harmonic transition-state theory on rev-vdW-DF2 gives the reaction of the adsorbed tetramethylethylenediamine complex Co(tmeda)Cl<sub>2</sub> with adsorbed Al(CH<sub>3</sub>)<sub>2</sub>Cl to yield the adsorbates Co(tmeda)Cl and Al(CH<sub>3</sub>)<sub>2</sub>Cl<sub>2</sub> on CoAl(110) terminated by aluminum and cobalt (tmeda: tetramethylethylenediamine) (remark: this method missed its lab check on barriers; close to its periodic image, so may depend on the cell's size; only an estimate, as no saddle converged; further bonds break past the saddle) a log₁₀(k<sub>1</sub>/s⁻¹), forward step, per site with θ = 1 for each adsorbed reactant, T = 200 °C of 5.4, a log₁₀(k<sub>1</sub>/s⁻¹), forward step, per site with θ = 1 for each adsorbed reactant, T = 300 °C of 6.3 and a log₁₀(k<sub>1</sub>/s⁻¹), forward step, per site with θ = 1 for each adsorbed reactant, T = 400 °C of 7.0. harmonic transition-state theory on RPBE//rev-vdW-DF2 gives the surface reaction Pt(PF<sub>3</sub>)_ad → Pt_ad + PF<sub>3</sub>_ad on PtSi(011) (Si-terminated, b < a < c axis convention) a log10 k<sub>f</sub>(200 °C) in s⁻¹ of -8.3, a log10 k<sub>f</sub>(300 °C) in s⁻¹ of -4.5, a log10 k<sub>f</sub>(400 °C) in s⁻¹ of -1.9 and a lg(k<sub>rev</sub>/s⁻¹) at 300 °C, site-normalised, unit coverages of 13.1.